Formula & Case & Method & Remark & Shortest Sb-Sb distance within the cluster [Å] & Shortest distance to a surface O atom [Å] & Net Bader charge on the cluster [e] & Net Hirshfeld spin moment on the cluster [μB] & Adhesion energy against the free cluster frozen in this shape (positive if bound) [eV] \\
\hline
Sb_n (n = 6) on O-precovered Ru(0001) (¼ ML O in hcp hollows, 2×2 periodicity) & lowest flat-lying form & r²SCAN+rVV10 & the slab's magnetism may be an artefact; the flat form isn't level & 2.91 & 2.12 & 1.52 & 0.0 & 13.57 \\